| formula | space group | system | functional | remark | result |
|---|---|---|---|---|---|
| SrTiIr | P4/nmm | V substituting for Ti, 1 in 8 | r2SCAN | - | substitutional energy 0.86 eV |
| CoAl$_2$S$_4$ | I4$_1$/amd, No. 141 | substitutional Ge on the Al site (GeAl), 1/8 substitution | PET-OMat-S (machine-learned potential) | not the ground state | substitutional energy 2.04 eV |
| Hf$_3$FeRh$_2$ | P4/mmm, No. 123 | substitutional Ni on the Rh site (NiRh), 1/8 substitution | PBEsol | - | cell length a 3.171 Å; cell parameter along the c axis 9.637 Å; average of the 8 shortest interatomic distances from the doping site 2.757 Å; ΔV/V (per-atom volumes) -0.795 % |
| NbSn$_2$S$_4$Se$_2$ | C2/m, No. 12 | sheet, 2L | rVV10 | - | cleavage energy 0.36 J/m² |
| Mg$_2$PtSn | P6$_3$/mmc, No. 194 | (0001) facet, 12.6 Å thick film | PBEsol | - | calculated energy gap 0.00 eV |
| Sr$_2$TaO$_4$ | I4/mmm, No. 139 | (100) facet, 6.0 Å thick film | HSE06 | - | work function 2.49 eV |
| K2MgH4 | I4/mmm | (100) surface, 10.0 Å film | optB88-vdW | - | IP 3.66 eV |
| Ge2Sb4Se3Te5 | Cm | Bi substituting for Te (site 5 of 5), 1 in 15 | r²SCAN+rVV10 | - | cell length a 7.181 Å; unit-cell parameter b 4.162 Å; cell parameter along the c axis 27.29 Å; average of the 6 shortest interatomic distances from the doping site 3.111 Å; ΔV/V (per-atom volumes) -0.424 % |
| SrZrPt$_2$ | P4/mmm, No. 123 | (110) facet, 9.6 Å thick film | HISS | - | calculated energy gap 0.00 eV |
| HfZr4C4 | I4/m | neutral C vacancy, 36-atom cell | r²SCAN+SOC | - | average DOS within approximately ±0.4 eV of the Fermi level 0.316 states/eV per atom |
| CdHg$_3$ZnTe$_5$ | R3m, No. 160 | (11$\bar{2}$0) facet, 9.1 Å thick film | BEEF-vdW | doubtful: it includes the strain energy of another functional's geometry | surface energy 0.15 J/m² |
| Nb$_{14}$MoIn | P4/mmm, No. 123 | - | r²SCAN+SOC | - | average DOS within approximately ±0.4 eV of the Fermi level 1.039 states/eV per atom |
| Fe13Co3 | P4/mmm | neutral Co vacancy (site 1 of 3), 32-atom cell | r²SCAN+rVV10 | - | average DOS within approximately ±0.4 eV of the Fermi level 0.604 states/eV per atom; spin polarisation of the electronic states near the Fermi level -53.49 %; net magnetic moment of the simulation cell (spin only) 78.18 μ_B; maximum local spin moment 2.923 μ_B |
| Hf$_5$ZrRuS | P1, No. 1 | - | PET-OMat-S (machine-learned potential) | - | S-wave velocity of the polycrystalline material 2.055 km/s; Θ$_D$ (elastic) 250.4 K |
| HfTaSSe$_3$ | P3m1, No. 156 | neutral S monovacancy (VS), 24 atoms per supercell | r2SCAN | - | average DOS within approximately ±0.4 eV of the Fermi level 0.276 states/eV per atom |
| ZrSnS2Se2 | Pmn21 | sheet, 1 layer | MS-B86bl | - | CBM depth below vacuum 5.81 eV |
| Y$_3$Ag$_2$Si$_4$ | C2/m, No. 12 | (010) facet, 8.4 Å thick film | LDA | doubtful: it includes the strain energy of another functional's geometry | surface energy 1.48 J/m² |
| ZrNbMn$_2$ | Fm$\bar{3}$m, No. 225 | (110) facet, 4.4 Å thick film | MS-PBEl | doubtful: it includes the strain energy of another functional's geometry | surface energy 1.92 J/m² |
| Ga2SSe2 | Imm2 | - | RS-DDH | - | calculated largest energy gap near the Fermi level 2.493 eV; calculated HOMO-LUMO gap 2.493 eV |
| MnNi2 | I41/amd | (001) surface, 10.8 Å film | r²SCAN+rVV10 | - | surface energy 2.41 J/m² |
| FeCo$_3$Pd$_2$ | P3m1, No. 156 | (11$\bar{2}$0) facet, 5.2 Å thick film | LDA | - | magnetic moment 1.48 μB/atom |
| V$_2$Mn$_3$CoSi$_2$ | R3m, No. 160 | substitutional Ga on the Co site (Ga$_{Co}$), 1/4 substitution | r2SCAN | - | substitutional energy 2.09 eV |
| La$_4$PdAg$_3$ | P4/mmm, No. 123 | substitutional Cd on the Pd site (CdPd), 1/4 substitution | PBEsol | - | substitutional energy 0.73 eV |
| MgHg$_3$Zn$_2$S$_6$ | Cm, No. 8 | neutral S monovacancy (VS) (next to 3 Hg and 1 Mg), relative to the pure elements, supercell of 36 atoms | WC | doubtful: it includes the strain energy of another functional's geometry | formation energy E$_f$ 2.54 eV |
| Ga$_8$Te$_3$Se$_3$S$_2$ | Cm, No. 8 | substitutional Cd on the Ga site (CdGa) (site 4 of 8), 1/16 substitution | rVV10 | - | substitutional energy 0.53 eV |
| Ga$_2$AlAs$_3$ | Cc, No. 9 | (010) facet, 3.5 Å thick film | LDA | - | calculated direct band gap 2.002 eV |
| NaAgIn$_2$Te$_4$ | I$\bar{4}$2m, No. 121 | (100) facet, 16.0 Å thick film | HISS | - | IP 5.59 eV |
| NiNbP$_2$ | P6$_3$/mmc, No. 194 | (11$\bar{2}$0) facet, 8.4 Å thick film | HSE12 | - | work function 4.56 eV |
| Fe2Co3Pt3Ni4 | P-1 | - | HSE06 | - | magnetic moment 1.40 μB/atom |
| MgScIr4Ga2 | P4/mmm | neutral Ga-on-Mg antisite, 32-atom cell, from the pure elements | HSE06 | doubtful: it includes the strain energy of another functional's geometry | formation energy E$_f$ -0.43 eV |
| PdAuIn$_2$ | Fm$\bar{3}$m, No. 225 | (110) facet, 11.7 Å thick film | rev-vdW-DF2 | - | work function 4.59 eV |
| BaCoO$_2$ | P3$_1$21, No. 152 | (10$\bar{1}$0) facet, 11.5 Å thick film | HSE06 | - | mean distance to the closest neighbouring atom 2.068 Å; film thickness measured between the outermost atomic centers 11.10 Å; smallest interatomic separation 1.780 Å |